When the Ga-Mg pair (GaAl–MgAl) in θ-Al2O3 (C2/m) (charge 0, spin 1/2, on the Al site with 4 O at a mean 1.77 Å and the Al site with 6 O at a mean 1.93 Å, about C1 symmetry, nucleus: O with 3 Al at 1.76 to 1.90 Å, 2.92 Å from the atom with the most spin) is calculated with HSE06 (remark: HSE06, which gave the structure, may spread the hole too far), the p-orbital spin population in the atom's PAW sphere is 0.035 electrons.
When a wurtzite-phase Al0.67Sc0.33N (0001) layer between two grounded Ru (0001) contacts (8 cation planes thick, ordered alloy with zigzag chains of the rarer cation, hcp Ru strained to fit the film, abrupt single-domain model, with 2/3 N added for each outermost cation at its top interface, polarized away from the top interface) is calculated with r2SCAN+rVV10 (remark: not checked against measurements), the change in the top electron barrier on going from the stoichiometric to the off-stoichiometric interface is 0.97 eV.